Formula	System	Functional	Remark	Result
freestanding (010)-oriented HfO2 thin film 2 cation layers thick, cut from the ferroelectric orthorhombic Pca2_1 phase	bare slab, in-plane cell relaxed, areas taken before relaxation, polar axis [001]	r2SCAN+rVV10	not checked against measurements; the film left that phase as it relaxed, and what it became depends on the search	lower principal in-plane strain from the bulk's lattice (positive if tensile) -1.82 %; higher principal in-plane strain from the bulk's lattice (positive if tensile) 5.59 %; energy gained by relaxing the in-plane lattice 92.7 meV per cation
In2O3 (amorphous)	O atom (of a hydroxyl; neighbours In at 2.18 Å (which has 6 O), In at 2.23 Å (5 O), In at 2.36 Å (6 O); H at 0.984 Å; 0.98 Å from the defect) at interstitial H (charge +1; as a hydroxyl; nearest metals In at 2.5 Å, In at 2.6 Å, In at 2.9 Å, In at 3.1 Å and In at 3.3 Å)	r2SCAN	such values missed their lab check; a learned potential made the glass; the structure isn't a minimum in HSE06	¹⁷O quadrupolar coupling constant C_Q -5.85 MHz; η (EFG) 0.75